Simulation summary

Calculations on gaseous Ge(MeCp) (name: (methylcyclopentadienyl)germanium) with ωB97M-V//ωB97X-D3(BJ) (remark: not checked against measurements) yield an adiabatic IP of 4.82 eV.
With RPBE//r²SCAN+rVV10, we obtain for the reaction Cu(acac)2 → Cu(acac)* + acac* (dissociative adsorption) on clean Mo(110) (1.12 nm² simulation cell) (remark: r2SCAN+rVV10 missed its lab check on barriers; a higher saddle may lie on the way; a lower path may exist; crowded by its periodic images; the saddle covers only a later part of the step; the saddle covers only part of the step; the saddle may be that of another motion) a reverse barrier height Eb,rev of 0.57 eV.
With hybrid DFT (HSE06), we obtain for a Pd-for-Mg substitution in magnesium zinc selenide MgZn3Se4 (P-43m) (alloy with ordered site occupancies) a nearest-neighbour Pd–Se distance, charge state +1 of 2.47 angstrom, an off-centre displacement of the Pd atom at charge +1 of 0.01 angstrom, a nearest-neighbour Pd–Se distance, charge state 0 of 2.48 angstrom, an off-centre displacement of the Pd atom at charge 0 of 0.21 angstrom, a nearest-neighbour Pd–Se distance, charge state -1 of 2.52 angstrom and an off-centre displacement of the Pd atom at charge -1 of 0.02 angstrom.
With DFT (r2SCAN), we obtain for an O atom (bonded to 1 In, 2 Ga and 1 Zn at 1.88 to 2.27 Å) in amorphous mixed oxide of indium, gallium and zinc in the atomic proportions 2:3:1 (melt-quench model no. 8, without defects) (remark: such values missed their lab check; a learned potential made the glass) an oxygen-17 quadrupolar coupling C_Q of 4.19 MHz and an asymmetry ηQ of the quadrupole coupling tensor of 0.68.
Calculations on Mo in place of one Si atom in the top plane of the Mo/Si-terminated tetragonal MoSi2(110) surface with rev-vdW-DF2 (remark: this method missed its lab check on pure metals) yield an energy to replace one silicon atom with molybdenum using the elemental solids as reservoirs of 0.64 eV and a segregation energy ΔE_seg referenced to a like site 4.5 Å beneath the surface (negative values favour this site) of -2.35 eV.
With BEEF-vdW on rev-vdW-DF2 geometries, we obtain for an ordered monolayer of the phosphonic acid C4H11O3P (R-PO(OH)2 → RPO3H* + H*, R = butyl, H* on a surface anion) on uncoated beta-Ga2O3(010) (packing density 4.37 molecules/nm², 3 per supercell) (remark: not checked against measurements; the uncoated surface has a lower, rebuilt form; protons moved, so the layer isn't quite the equation's product) a SAM formation energy per molecule vs the unfunctionalized surface and gas-phase precursor (negative if exothermic) of -2.93 eV.
With RPBE on rescaled r²SCAN geometries, we obtain for cleavage through a sheet of interstitial H in the (111) plane of iridium (Fm-3m) (31.27 H atoms/nm² (2 per primitive in-plane cell), charge-neutral supercell, cleaved between atomic layers 2.22 Å apart) (remark: not checked against measurements; the guests by themselves already part the crystal) a change in unrelaxed cleavage energy per H atom with respect to the pristine crystal of -0.89 eV, an ideal cleavage strength (rigid separation, estimated at the opening where the r2SCAN stress peaks) of -1.03 GPa and a relative change in maximum cleavage stress with respect to the pristine crystal, estimated at the separation where the r²SCAN traction peaks of -102.7 %.
Calculations on Al on Ge's site in alpha-quartz GeO2 (P3121) (net spin 2 μB at charge +1 and 1 μB at charge 0, in a metastable form at charge 0) with hybrid DFT (HSE06) (remark: the carrier changes its orbital on the way; such barriers missed their lab check, and real ones can be far lower) yield a hole capture barrier Eb (classical, CCD, initial charge state q = 0) of 0.03 eV and a hole capture barrier from Marcus theory (initial charge state 0) of 0.05 eV.
With rev-vdW-DF2, we obtain for the C adatom on the Al-terminated Al3Ti(110) surface (C coverage 1.4 atoms/nm², lowest-energy site) a max. host atom displacement of 0.21 angstrom and an elastic strain energy stored in the host lattice of 0.27 eV.
With harmonic transition-state theory on optB88-vdW//rev-vdW-DF2, we obtain for the reaction Zr(CH3)* + H* → Zr* + CH4* on Al-terminated D023-ZrAl3(110) (remark: the same calculation in rev-vdW-DF2 missed its lab check on barriers; the saddle is only one stage's, and another may be higher; DFT didn't follow the whole path) a log10 kb (s⁻¹ per site, unit coverages) at 300 °C of 9.2.
Calculations on a pair made of a C-for-O substitution and the Li interstitial in quartz (silica) (P3_221) (net magnetization 1 μB (q = +2), 2 μB (q = +1), metastable geometry for q = +1) with hybrid DFT (HSE06) (remark: one charge is never the lowest (negative U); the pair isn't bound at some charges; other motions may carry the capture; one vibration describes it poorly; from an extrapolated curve; such barriers missed their lab check, and real ones can be far lower) yield a hole capture barrier from Marcus theory (initial charge state +1) of 0.12 eV.
Calculations on one N2 molecule in amorphous phase of Y2Si2O7 (at one cell's bottleneck, in a ring of 2 Y, 3 Si and 5 O atoms, centred 1.1 Å from the nearest atom of the undisturbed glass, closest contact N to O 2.23 Å, at the transition state) with r²SCAN+rVV10 (remark: a learned potential made the glass; bonds of the glass change; a lower path may be missing) yield a maximum guest harmonic frequency in the frozen-host approximation of 2440 1/cm, a harmonic vibrational frequency of the guest's 2nd highest mode with the glass atoms frozen of 420 1/cm, a rigid-host harmonic frequency ω of guest mode 3 (in descending order of frequency) of 390 1/cm, a harmonic vibrational frequency of the guest's 4th highest mode with the glass atoms frozen of 340 1/cm and a harmonic vibrational frequency of the guest's 5th highest mode with the glass atoms frozen of 310 1/cm.